Calculated properties

- TiNiCu2, (001) film, about 10 Å thick ({001} on the underlying tetragonal axes): optB86b-vdW DOS within ~0.2 eV of EF 0.676 states/eV per atom